Compound, Symmetry, Theory, Bader volume averaged over Ca sites [Å³], Bader volume averaged over Y sites [Å³], Bader volume averaged over In sites [Å³]
CaY2In3, P4/mmm, DFT-r2SCAN, 15.2, 18.7, 36.4